Computed values

compound & system & method & remark & result \\
\hline
an isolated pair of neutral Mg and Cs atoms & lowest electronic state found, head-on collision, by centre-of-mass energy & scalar-relativistic PBE0 & not checked against measurements & minimum approach distance at an energy of 1 eV 2.811 Å; minimum approach distance at an energy of 3 eV 2.310 Å; minimum approach distance at an energy of 10 eV 1.824 Å; minimum approach distance at an energy of 30 eV 1.450 Å; minimum approach distance at an energy of 100 eV 1.064 Å; minimum approach distance at an energy of 300 eV 0.789 Å \\
isolated He⁰–Ar⁰ atom pair & lowest electronic state found, head-on collision, by centre-of-mass energy & scalar-relativistic ωB97M-V & the same calculation in r2SCAN missed its lab check on noble gases' repulsion below 80 eV & minimum approach distance at an energy of 1000 eV 0.1906 Å; minimum approach distance at an energy of 3000 eV 0.0963 Å \\
isolated Pd⁰–Ag⁰ atom pair & lowest electronic state found, head-on collision, by centre-of-mass energy & scalar-relativistic CCSD(T) & not checked against measurements; less sure, as one determinant describes the pair poorly & minimum approach distance at an energy of 1 eV 2.047 Å; minimum approach distance at an energy of 30 eV 1.469 Å \\
isolated B⁰–Te⁰ atom pair & lowest electronic state found, head-on collision, by centre-of-mass energy & scalar-relativistic CCSD(T) & not checked against measurements & minimum approach distance at an energy of 1 eV 1.517 Å; minimum approach distance at an energy of 3 eV 1.459 Å; minimum approach distance at an energy of 10 eV 1.326 Å; minimum approach distance at an energy of 30 eV 1.128 Å; minimum approach distance at an energy of 100 eV 0.852 Å; minimum approach distance at an energy of 300 eV 0.622 Å \\
isolated Cu⁰–Hf⁰ atom pair & lowest electronic state found, head-on collision, by centre-of-mass energy & scalar-relativistic PBE0 & not checked against measurements; lacks spin-orbit coupling, which matters here & minimum approach distance at an energy of 1 eV 1.895 Å; minimum approach distance at an energy of 3 eV 1.763 Å; minimum approach distance at an energy of 10 eV 1.545 Å; minimum approach distance at an energy of 30 eV 1.318 Å; minimum approach distance at an energy of 100 eV 1.070 Å \\
isolated Xe⁰–Tl⁰ atom pair & lowest electronic state found, head-on collision, by centre-of-mass energy & scalar-relativistic MP2 & not checked against measurements & minimum approach distance at an energy of 300 eV 1.058 Å; minimum approach distance at an energy of 3000 eV 0.579 Å \\
isolated Mn⁰–La⁰ atom pair & lowest electronic state found, head-on collision, by centre-of-mass energy & scalar-relativistic r²SCAN & not checked against measurements & minimum approach distance at an energy of 300 eV 0.849 Å; minimum approach distance at an energy of 1000 eV 0.619 Å; minimum approach distance at an energy of 3000 eV 0.4453 Å \\
isolated V⁰–Mn⁰ atom pair & lowest electronic state found, head-on collision, by centre-of-mass energy & scalar-relativistic PBE0 & not checked against measurements & minimum approach distance at an energy of 1 eV 1.511 Å; minimum approach distance at an energy of 3 eV 1.389 Å; minimum approach distance at an energy of 10 eV 1.234 Å; minimum approach distance at an energy of 30 eV 1.074 Å; minimum approach distance at an energy of 100 eV 0.870 Å; minimum approach distance at an energy of 300 eV 0.686 Å \\
isolated O⁰–Sb⁰ atom pair & lowest electronic state found, head-on collision, by centre-of-mass energy & scalar-relativistic PBE0 & not checked against measurements & minimum approach distance at an energy of 1 eV 1.451 Å; minimum approach distance at an energy of 3 eV 1.406 Å; minimum approach distance at an energy of 10 eV 1.301 Å; minimum approach distance at an energy of 30 eV 1.147 Å; minimum approach distance at an energy of 100 eV 0.917 Å; minimum approach distance at an energy of 300 eV 0.684 Å \\
isolated Be⁰–K⁰ atom pair & lowest electronic state found, head-on collision, by centre-of-mass energy & scalar-relativistic CCSD(T) & not checked against measurements & minimum approach distance at an energy of 1 eV 2.377 Å; minimum approach distance at an energy of 3 eV 1.879 Å; minimum approach distance at an energy of 10 eV 1.335 Å; minimum approach distance at an energy of 30 eV 1.010 Å; minimum approach distance at an energy of 100 eV 0.708 Å; minimum approach distance at an energy of 300 eV 0.4578 Å \\
isolated C⁰–Bi⁰ atom pair & lowest electronic state found, head-on collision, by centre-of-mass energy & scalar-relativistic ωB97M-V & not checked against measurements & minimum approach distance at an energy of 300 eV 0.685 Å; minimum approach distance at an energy of 1000 eV 0.4688 Å; minimum approach distance at an energy of 3000 eV 0.3095 Å \\
an isolated pair of neutral Co and Rb atoms & lowest electronic state found, head-on collision, by centre-of-mass energy & scalar-relativistic Hartree-Fock & not checked against measurements & minimum approach distance at an energy of 3 eV 2.322 Å; minimum approach distance at an energy of 10 eV 1.681 Å; minimum approach distance at an energy of 30 eV 1.333 Å; minimum approach distance at an energy of 100 eV 1.026 Å; minimum approach distance at an energy of 300 eV 0.804 Å; minimum approach distance at an energy of 1000 eV 0.583 Å \\